1. YPdAs (Pnma): r2SCAN+rVV10 density 7.87 g cm⁻³, E_hull (compound itself excluded from the hull) -8 meV/atom, cohesive energy 5.28 eV atom⁻¹, total DOS at the Fermi energy 0.02 per eV per atom
2. La₂PdSiO₆ (C2/c): r2SCAN meta-GGA density 5.93 g cm⁻³, E_hull (compound itself excluded from the hull) 145 meV/atom, cohesive energy 6.22 eV atom⁻¹